## pristine monoclinic HfO2(001), etch step CH2F2(g) → CH2F (on 1 Hf and 1 O) + F (on 2 Hf) (CH2F2 breaking its C-F bond), 1.06 nm² surface cell
r²SCAN+rVV10 results
remark: the surface is metastable, as it has a lower form
F-C separation at the saddle point (bond broken in the reaction): 2.14 Å
lower limit of the imaginary vibrational frequency at the transition state: 350 cm⁻¹

## bare amorphous InGaZnO4, etch step CH2F2(g) → CH2F (on 1 O) + F (on 2 Zn) (CH2F2 breaking its C-F bond), 1.16 nm² cell
r²SCAN+rVV10 results
remark: one patch of a glass that a learned potential made
scissile F–C bond length in the transition structure: 1.92 Å
lower limit of the transition-state imaginary vibrational frequency: 410 cm⁻¹

## clean Mo(110) surface, etch step CH3F(g) → CH3 (on 3 Mo) + F (on 3 Mo) (CH3F breaking its C-F bond), 1.12 nm² surface cell
r²SCAN+rVV10 results
F-C separation at the saddle point (bond broken in the reaction): 1.81 Å
lower limit of the imaginary vibrational frequency at the transition state: 540 cm⁻¹